Mo$_{2}$YLaO$_{8}$ in I-4m2, no. 119; HSE06 (remark: doubtful: it includes the strain energy of another functional's geometry); LaMoO$_{4}$–YMoO$_{4}$ mixing energy (I41/amd endmembers as reference) 15.65 meV per atom